Q: What does r²SCAN give for the point defect Tc_C in diamond (C) (net spin moment: 2 μB for charge +1, 1 μB for charge 0) (remark: such values missed their lab check)?
A: The emission width at 0 K (electron capture at charge +1) is 0.15 eV and the emission width at 0 K (hole capture at charge 0) is 0.15 eV.

Task: estimate the HISS result for the Al_Si–Si_i complex in diamond cubic Si in Fd-3m (net spin moment: 1 μB for charge +2, 0 μB for charge +1) (remark: it has rearranged away from the named sites; such values missed their lab check).
Answer: emission width at 0 K (electron capture at charge +2) 0.05 eV and emission width at 0 K (hole capture at charge +1) 0.05 eV

Task: estimate the r²SCAN result for a vacancy of C next to interstitial H in 4H-SiC in P63mc (on the hexagonal site of C, net spin 1 μB at charge +2 and 0 μB at charge +1, in a metastable form at charge +1) (remark: one charge is never the lowest (negative U); such values missed their lab check).
Answer: emission width at 0 K (electron capture at charge +2) 0.37 eV

Task: estimate the r²SCAN result for Ag on Ga's site in CuAu-I ordered InGaAs2 in P-4m2 (net spin 0 μB at charge 0 and 1 μB at charge -1) (remark: the spin is unsure; such values missed their lab check).
Answer: emission width at 0 K (electron capture at charge 0) 0.07 eV